DFT results

formula, space group, method, average volume per atom [Å^3/atom]
GaHO14P4Ra2, P-1, r²SCAN, 13
ordered Sr0.2Ca0.8O, C2/m, r²SCAN, 14
Ag4Al7Ca3, C2/m, r²SCAN, 20
Sb2Ta3V3, R32, r²SCAN, 17
CMg2Zr2, R-3m, r²SCAN, 20
AcGa2Ir2Li, P-3m1, r²SCAN, 19
ordered Ta1.5Nb1.5B2, Amm2, r²SCAN, 13
Au4BiSn5, Immm, r²SCAN, 26
Ac2H8Mg, Imm2, r²SCAN, 12
CaPd4Sr2Zn3, P-4m2, r²SCAN, 21
MgNiRh2C, P4/mmm, r²SCAN, 12
PtSbSr, P-6m2, r2SCAN+rVV10, 27
BaCeLiTe3, Cmcm, r2SCAN+rVV10, 34
TaNb3In2C2, P3m1, r²SCAN, 16
Ca4CuPd2, Cm, r²SCAN, 26
ordered Sr0.5Ca0.5In0.5Al0.5, F-43m, r²SCAN, 30
Pt3P2S8, P-3m1, r2SCAN+rVV10, 24
Li2Tl3InBr6, C2/m, r2SCAN+rVV10, 30
CsIn2CrCl6, Pmn21, r2SCAN+U+rVV10, 28
Ag2PdSr6, P21/c, r²SCAN, 39
H2I4Mn, P-1, r2SCAN+U+rVV10, 30
NiCu5Zn, Cm, r²SCAN, 12
Mg2Mn3S8V, C2/m, r²SCAN, 19
Ag6AuGa, P4/mmm, r²SCAN, 17